r2SCAN+U shifted to the HSE06 gap gives CoCr2TiO6 (R3) an index of refraction at 589 nm for light polarized perpendicular to the c-axis of 2.40 and a refractive index along the c axis at 589 nm of 2.35.

r2SCAN+rVV10 shifted to the HSE06 gap gives Bi2S6O21 (No. 2) a refractive index at 589 nm at 43° to the c axis of 1.76, an index of refraction at 589 nm along a principal axis tilted 35° from a of 1.77 and a refractive index n for 589 nm light polarised nearly perpendicular to (010) of 1.79.

r2SCAN shifted to the HSE06 gap + spin-orbit coupling gives Bi2TeSeI2 (No. 6) a n (E ∥ b, λ = 589 nm) of 3.74, a refractive index at 589 nm at 20° to the c axis of 3.77 and an index of refraction at 589 nm along a principal axis tilted 21° from a of 3.90.

r2SCAN shifted to the HSE06 gap gives BiB3S6 (P1) a real part of the refractive index at 589 nm with the electric field 18° off the b axis of 3.06, a refractive index at 589 nm at 43° to the c axis of 3.15 and an index of refraction at 589 nm along a principal axis tilted 47° from a of 3.67.

r2SCAN shifted to the HSE06 gap gives MnPt2O6 (No. 162) an index of refraction at 589 nm for light polarized perpendicular to the c-axis of 3.71 and a refractive index along the c axis at 589 nm of 3.17.

r2SCAN shifted to the HSE06 gap predicts that NaCa3RhO6 (No. 167) has an index of refraction at 589 nm for light polarized perpendicular to the c-axis of 2.10 and a refractive index along the c axis at 589 nm of 1.73.

r2SCAN+rVV10 shifted to the HSE06 gap predicts that CsRbCd2Sb2 (P-3m1) has an index of refraction at 589 nm for light polarized perpendicular to the c-axis of 3.76 and a refractive index along the c axis at 589 nm of 2.62.

r2SCAN+U shifted to the HSE06 gap predicts that PbMn3(CO3)4 (No. 155) has an index of refraction at 589 nm for light polarized perpendicular to the c-axis of 1.89 and a refractive index along the c axis at 589 nm of 1.68.

r2SCAN+rVV10 shifted to the HSE06 gap predicts that RbAuPSeS2 (No. 12) has a refractive index at 589 nm at 32° to the c axis of 2.49, a n (E ∥ b, λ = 589 nm) of 2.49 and an index of refraction at 589 nm along a principal axis tilted 56° from a of 2.57.

r2SCAN+U shifted to the HSE06 gap predicts that NiMoO4 (No. 63) has an index of refraction for a-polarized light (589 nm) of 2.13, a n (E ∥ b, λ = 589 nm) of 2.18 and a refractive index along the c axis at 589 nm of 2.15.

r2SCAN shifted to the HSE06 gap predicts that Rb2TiF6 (No. 186) has an index of refraction at 589 nm for light polarized perpendicular to the c-axis of 1.52 and a refractive index along the c axis at 589 nm of 1.51.

r2SCAN+rVV10 shifted to the HSE06 gap gives LiSiH6I (No. 1) a refractive index at 589 nm at 27° to the c axis of 1.64, an index of refraction at 589 nm along a principal axis tilted 52° from a of 1.66 and a real part of the refractive index at 589 nm with the electric field 35° off the b axis of 1.68.

r2SCAN shifted to the HSE06 gap predicts that NaNbN2 (No. 166) has an index of refraction at 589 nm for light polarized perpendicular to the c-axis of 3.93 and a refractive index along the c axis at 589 nm of 2.63.

r2SCAN+rVV10 shifted to the HSE06 gap gives Cs4Pr3DyS8 (R-3m) an index of refraction at 589 nm for light polarized perpendicular to the c-axis of 2.33 and a refractive index along the c axis at 589 nm of 2.23.

r2SCAN shifted to the HSE06 gap predicts that Sr3MgGe2 (Ibam) has an index of refraction for a-polarized light (589 nm) of 4.15, a n (E ∥ b, λ = 589 nm) of 4.18 and a refractive index along the c axis at 589 nm of 4.04.

r2SCAN+U shifted to the HSE06 gap gives Co3(BO3)(PO4) (Cm) a n (E ∥ b, λ = 589 nm) of 1.76, an index of refraction at 589 nm along a principal axis tilted 17° from a of 1.78 and a refractive index at 589 nm at 47° to the c axis of 1.79.

r2SCAN+rVV10 shifted to the HSE06 gap gives HoErGeBr2 (No. 156) an index of refraction at 589 nm for light polarized perpendicular to the c-axis of 2.45 and a refractive index along the c axis at 589 nm of 3.07.

r2SCAN shifted to the HSE06 gap predicts that CsGdCdO3 (No. 63) has an index of refraction for a-polarized light (589 nm) of 1.92, a n (E ∥ b, λ = 589 nm) of 1.86 and a refractive index along the c axis at 589 nm of 1.98.

r2SCAN+rVV10 shifted to the HSE06 gap gives Rb2LiGaAs2 (No. 72) an index of refraction for a-polarized light (589 nm) of 3.21, a n (E ∥ b, λ = 589 nm) of 3.05 and a refractive index along the c axis at 589 nm of 3.39.

r2SCAN+rVV10 shifted to the HSE06 gap predicts that In(NH3)F3 (No. 39) has an index of refraction for a-polarized light (589 nm) of 1.49, a n (E ∥ b, λ = 589 nm) of 1.49 and a refractive index along the c axis at 589 nm of 1.51.

r2SCAN shifted to the HSE06 gap predicts that AcSF (P4/nmm) has an index of refraction at 589 nm for light polarized perpendicular to the c-axis of 2.26 and a refractive index along the c axis at 589 nm of 2.15.

r2SCAN+rVV10 shifted to the HSE06 gap gives CsLiTeBr6 (No. 149) an index of refraction at 589 nm for light polarized perpendicular to the c-axis of 2.25 and a refractive index along the c axis at 589 nm of 2.19.

r2SCAN shifted to the HSE06 gap predicts that PbYCuS3 (No. 62) has an index of refraction for a-polarized light (589 nm) of 3.08, a n (E ∥ b, λ = 589 nm) of 3.17 and a refractive index along the c axis at 589 nm of 3.07.

r2SCAN+U shifted to the HSE06 gap gives Sr3Cr2O8 (P1) a refractive index n for 589 nm light polarised nearly perpendicular to (010) of 2.14, an index of refraction at 589 nm along a principal axis tilted 6° from a of 2.24 and a refractive index at 589 nm nearly normal to the ab plane of 2.28.

r2SCAN+rVV10 shifted to the HSE06 gap gives C14H14CdN4S2 (No. 14) a refractive index at 589 nm at 7° to the c axis of 1.68, a n (E ∥ b, λ = 589 nm) of 1.74 and a RI at 589 nm (almost normal to the bc plane) of 2.05.

r2SCAN+U+rVV10 shifted to the HSE06 gap predicts that CsYCoCl6 (No. 5) has a refractive index along the c axis at 589 nm of 1.67, an index of refraction for a-polarized light (589 nm) of 1.68 and a n (E ∥ b, λ = 589 nm) of 1.68.

r2SCAN shifted to the HSE06 gap predicts that TbO(OH) (P21/m) has a refractive index at 589 nm normal to the ab plane of 1.83, a n (E ∥ b, λ = 589 nm) of 1.88 and an index of refraction for a-polarized light (589 nm) of 1.88.

r2SCAN+U shifted to the HSE06 gap predicts that TiO (No. 1) has a refractive index at 589 nm at 48° to the c axis of 2.94, an index of refraction at 589 nm along a principal axis tilted 34° from a of 3.79 and a refractive index at 589 nm at 53° to the c axis of 4.15.

r2SCAN shifted to the HSE06 gap gives Ra3Si6O9N4 (No. 143) an index of refraction at 589 nm for light polarized perpendicular to the c-axis of 1.78 and a refractive index along the c axis at 589 nm of 1.77.

r2SCAN shifted to the HSE06 gap predicts that CsTlPuO4 (No. 74) has an index of refraction for a-polarized light (589 nm) of 2.94, a n (E ∥ b, λ = 589 nm) of 1.96 and a refractive index along the c axis at 589 nm of 2.18.

r2SCAN shifted to the HSE06 gap gives Mg2AuInS4 (I-42m) an index of refraction at 589 nm for light polarized perpendicular to the c-axis of 2.58 and a refractive index along the c axis at 589 nm of 2.45.

r2SCAN shifted to the HSE06 gap gives Cs2CuAuH6 (No. 139) an index of refraction at 589 nm for light polarized perpendicular to the c-axis of 2.28 and a refractive index along the c axis at 589 nm of 1.88.